{"compound": "Ti substituting for Zr in amorphous ZrB2", "system": "mean over sites", "method": "RPBE on r²SCAN geometries", "remark": "not checked against measurements; a learned potential made the glass; sites were chosen for an easy hop of the host's atom", "binding energy to a neighboring Zr vacancy (positive = attractive) [eV]": -0.10, "vacancy-mediated migration barrier into an adjacent Zr vacancy [eV]": 1.33, "excess activation energy of vacancy-mediated hopping over Zr's own (hop barrier difference less vacancy binding) [eV]": 0.10}